Simulation summary

[DFT (r2SCAN)] MgPdSn3 in C2/m: stiffness matrix element C11 = 97.3 GPa, stiffness matrix element C12 = 51.0 GPa, stiffness matrix element C13 = 51.7 GPa, stiffness matrix element C22 = 106 GPa, stiffness matrix element C23 = 36.9 GPa, stiffness matrix element C33 = 100 GPa
[r²SCAN+rVV10] Ni(N2H4)3(NO3)2 in P-3c1: stiffness matrix element C11 = 65.9 GPa, stiffness matrix element C12 = 36.5 GPa, stiffness matrix element C13 = 27.5 GPa, stiffness matrix element C33 = 75.6 GPa, stiffness matrix element C44 = 4.8 GPa, stiffness matrix element C14 = 0.8 GPa